First-principles data

r2SCAN+rVV10 run on Cd4Te3Se (Pmm2), interstitial Ag finished: excess volume of the cell with one added Ag atom over the pristine cell = 18.6 Å3, net cell magnetic moment change ΔM for one added Ag atom = 0.00 Bohr magnetons